{"compound": "InGaZnO4", "space_group": "No. 10", "system": "substitutional Os on the Ga site (OsGa), ordered cation arrangement, net magnetization 1 μB (q = +2), 0 μB (q = +1)", "method": "DFT (r2SCAN)", "remark": "the spin is unsure; this method missed its lab check", "transition level above valence band (+2/+1) [eV]": 1.25, "transition level below conduction band (+2/+1) [eV]": 0.54}
{"compound": "monoclinic ZrO2", "space_group": "P21/c", "system": "Cl on O's site next to interstitial O, in its lowest form at each charge", "method": "hybrid DFT (HSE06)", "remark": "not checked against measurements", "transition level above valence band (-1/-2) [eV]": 5.14, "pressure coefficient of the transition level's height above the valence band (-1/-2) [meV/GPa]": 11, "pressure coefficient of the transition level's depth below the conduction band (-1/-2) [meV/GPa]": -15}
{"compound": "V substituting for Mo in a free-standing 2H-MoSe2 monolayer", "method": "rev-vdW-DF2", "remark": "such values missed their lab check", "transition level above valence band (+1/0) [eV]": -0.24, "transition level below conduction band (+1/0) [eV]": 1.73, "transition level relative to the vacuum level (+1/0) [eV]": -5.77, "transition level above valence band (0/-1) [eV]": 0.45, "transition level below conduction band (0/-1) [eV]": 1.04, "transition level relative to the vacuum level (0/-1) [eV]": -5.08}
{"compound": "Os_W defect in a free-standing 2H-WS2 monolayer", "method": "r2SCAN+rVV10", "remark": "such values missed their lab check", "transition level above valence band (0/-1) [eV]": 2.09, "transition level below conduction band (0/-1) [eV]": -0.11, "transition level relative to the vacuum level (0/-1) [eV]": -3.86}